Computed values

HSE06 with spin–orbit coupling run on orthorhombic GeS2 (Fdd2), electrons finished: highest power factor normalised by the relaxation time at 300 K = 9.9 ×10¹⁰ W/(m K² s), highest power factor normalised by the relaxation time at 600 K = 23 ×10¹⁰ W/(m K² s), highest power factor normalised by the relaxation time at 900 K = 35 ×10¹⁰ W/(m K² s)
r2SCAN with spin–orbit coupling run on Pd2OF2 (I41/amd, tetragonal), mobile electrons (remark: The undoped crystal's own electrons and holes change the coefficient by 10 μV/K or more up to 10¹⁸ per cm³ at 900 K, and the second set's often at heavier doping and lower temperature too. Those values hang on the gap, and on giving electrons and holes the same relaxation time. r2SCAN usually makes a gap too narrow. HSE06 gives these bands a gap of 2.87 eV) finished: highest power factor normalised by the relaxation time at 300 K = 15 ×10¹⁰ W/(m K² s), highest power factor normalised by the relaxation time at 600 K = 31 ×10¹⁰ W/(m K² s), highest power factor normalised by the relaxation time at 900 K = 40 ×10¹⁰ W/(m K² s)